With r2SCAN + SOC, we obtain for CeMo2O8 in P-3m1 a spin splitting of the valence band of 0.00 meV, a k-linear spin-splitting coefficient of the valence band of 0.00 eV Å, a CB spin splitting of 0.00 meV and a spin-splitting coefficient α for conduction electrons of 0.00 eV Å.
With r2SCAN + SOC, we obtain for CdSe₆Br₂ in #12 a spin splitting of the valence band of 0.00 meV, a k-linear spin-splitting coefficient of the valence band of 0.00 eV Å, a CB spin splitting of 0.00 meV and a spin-splitting coefficient α for conduction electrons of 0.00 eV Å.
Calculations on K₂HF in #166 with r2SCAN + SOC yield a spin splitting of the valence band of 0.00 meV, a k-linear spin-splitting coefficient of the valence band of 0.00 eV Å, a CB spin splitting of 0.00 meV and a spin-splitting coefficient α for conduction electrons of 0.00 eV Å.
With r2SCAN + SOC, we obtain for NaCdZr₂F₁₁ in #12 a spin splitting of the valence band of 0.00 meV, a k-linear spin-splitting coefficient of the valence band of 0.00 eV Å, a CB spin splitting of 0.00 meV and a spin-splitting coefficient α for conduction electrons of 0.00 eV Å.
With r2SCAN + SOC, we obtain for K₃LaSb₂O₆ in #164 a spin splitting of the valence band of 0.00 meV, a k-linear spin-splitting coefficient of the valence band of 0.00 eV Å, a CB spin splitting of 0.00 meV and a spin-splitting coefficient α for conduction electrons of 0.00 eV Å.
Calculations on SnNS in #14 with r2SCAN + SOC yield a spin splitting of the valence band of 0.00 meV, a k-linear spin-splitting coefficient of the valence band of 0.00 eV Å, a CB spin splitting of 0.00 meV and a spin-splitting coefficient α for conduction electrons of 0.00 eV Å.
With r2SCAN + SOC, we obtain for CsCeS₃ in #12 a spin splitting of the valence band of 0.00 meV, a k-linear spin-splitting coefficient of the valence band of 0.00 eV Å, a CB spin splitting of 0.00 meV and a spin-splitting coefficient α for conduction electrons of 0.00 eV Å.
Calculations on Rb₂LaReN₄ in #82 with r2SCAN + SOC yield a spin splitting of the valence band of 54 meV, a CB spin splitting of 0.00 meV and a spin-splitting coefficient α for conduction electrons of 0.11 eV Å.
With r2SCAN + SOC, we obtain for K₇Au₃O₂ in #139 a spin splitting of the valence band of 0.00 meV, a k-linear spin-splitting coefficient of the valence band of 0.00 eV Å, a CB spin splitting of 0.00 meV and a spin-splitting coefficient α for conduction electrons of 0.00 eV Å.
With r2SCAN + SOC, we obtain for RbLiHfS₃ in #63 a spin splitting of the valence band of 0.00 meV, a k-linear spin-splitting coefficient of the valence band of 0.00 eV Å, a CB spin splitting of 0.00 meV and a spin-splitting coefficient α for conduction electrons of 0.00 eV Å.
Calculations on AgPH2Se4 in P1 with r2SCAN + SOC yield a spin splitting of the valence band of 24 meV, a k-linear spin-splitting coefficient of the valence band of 0.20 eV Å and a CB spin splitting of 10 meV.
With r2SCAN + SOC, we obtain for YBiF6 in Fm-3m a spin splitting of the valence band of 0.00 meV, a k-linear spin-splitting coefficient of the valence band of 0.00 eV Å, a CB spin splitting of 0.00 meV and a spin-splitting coefficient α for conduction electrons of 0.00 eV Å.
Calculations on FrCaBiCl₆ in #149 with r2SCAN + SOC yield a spin splitting of the valence band of 15 meV and a CB spin splitting of 200 meV.
Calculations on K₂UTiS₆ in #8 with r2SCAN + SOC yield a spin splitting of the valence band of 12 meV, a CB spin splitting of 9 meV and a spin-splitting coefficient α for conduction electrons of 0.13 eV Å.
With r2SCAN + SOC, we obtain for Bi₂AuNpO₈ in #2 a spin splitting of the valence band of 0.00 meV, a k-linear spin-splitting coefficient of the valence band of 0.00 eV Å, a CB spin splitting of 0.00 meV and a spin-splitting coefficient α for conduction electrons of 0.00 eV Å.
Calculations on K₂Ag₂BaCl₆ in #12 with r2SCAN + SOC yield a spin splitting of the valence band of 0.00 meV, a k-linear spin-splitting coefficient of the valence band of 0.00 eV Å, a CB spin splitting of 0.00 meV and a spin-splitting coefficient α for conduction electrons of 0.00 eV Å.
Calculations on ZnAl2S4 in Fd-3m with r2SCAN + SOC yield a spin splitting of the valence band of 0.00 meV, a k-linear spin-splitting coefficient of the valence band of 0.00 eV Å, a CB spin splitting of 0.00 meV and a spin-splitting coefficient α for conduction electrons of 0.00 eV Å.
Calculations on CdZr2TeO8 in Cmmm with r2SCAN + SOC yield a spin splitting of the valence band of 0.00 meV, a k-linear spin-splitting coefficient of the valence band of 0.00 eV Å, a CB spin splitting of 0.00 meV and a spin-splitting coefficient α for conduction electrons of 0.00 eV Å.
With r2SCAN + SOC, we obtain for Cs₂GeOS₂ in #12 a spin splitting of the valence band of 0.00 meV, a k-linear spin-splitting coefficient of the valence band of 0.00 eV Å, a CB spin splitting of 0.00 meV and a spin-splitting coefficient α for conduction electrons of 0.00 eV Å.
Calculations on C₉H₃BCl₄F₂N₂ in #2 with r2SCAN + SOC yield a spin splitting of the valence band of 0.00 meV, a k-linear spin-splitting coefficient of the valence band of 0.00 eV Å, a CB spin splitting of 0.00 meV and a spin-splitting coefficient α for conduction electrons of 0.00 eV Å.
Calculations on C₈H₁₀CuNS in #146 with r2SCAN + SOC yield a spin splitting of the valence band of 45 meV, a k-linear spin-splitting coefficient of the valence band of 0.20 eV Å and a CB spin splitting of 0.00 meV.
Calculations on Sr2HfTe4 in Pbam with r2SCAN + SOC yield a spin splitting of the valence band of 0.00 meV, a k-linear spin-splitting coefficient of the valence band of 0.00 eV Å, a CB spin splitting of 0.00 meV and a spin-splitting coefficient α for conduction electrons of 0.00 eV Å.
With r2SCAN + SOC, we obtain for FrKAuSb in #11 a spin splitting of the valence band of 0.00 meV, a k-linear spin-splitting coefficient of the valence band of 0.00 eV Å, a CB spin splitting of 0.00 meV and a spin-splitting coefficient α for conduction electrons of 0.00 eV Å.
Calculations on ZnIBr in #46 with r2SCAN + SOC yield a spin splitting of the valence band of 0.00 meV, a k-linear spin-splitting coefficient of the valence band of 0.11 eV Å, a CB spin splitting of 0.00 meV and a spin-splitting coefficient α for conduction electrons of 0.08 eV Å.